DFT results

InGaSSe in Pmn21, +1% biaxial strain in the (001) plane by r²SCAN => unit-cell parameter a 3.903 Å, unit-cell parameter b 4.944 Å, lattice constant c 10.29 Å, volumetric mass density 4.942 g/cc, average nearest-neighbor distance 2.444 Å, shortest S–X distance (X in the first shell) 2.396 Å
NbWAl6 in #12 by GGA-PBEsol => unit-cell parameter a 9.218 Å, unit-cell parameter b 3.862 Å, lattice constant c 7.534 Å, volumetric mass density 5.953 g/cc, average nearest-neighbor distance 2.685 Å, conventional unit-cell parameter β 114.1 degrees
AgCuIn2Se2Te2 in #5 by r²SCAN => unit-cell parameter a 8.655 Å, unit-cell parameter b 12.27 Å, lattice constant c 6.155 Å, volumetric mass density 5.807 g/cc, average nearest-neighbor distance 2.558 Å, conventional unit-cell parameter β 134.6 degrees
Ti3Te4 in #12 by r²SCAN => unit-cell parameter a 14.37 Å, unit-cell parameter b 3.844 Å, lattice constant c 7.088 Å, volumetric mass density 6.375 g/cc, average nearest-neighbor distance 2.755 Å, conventional unit-cell parameter β 119.5 degrees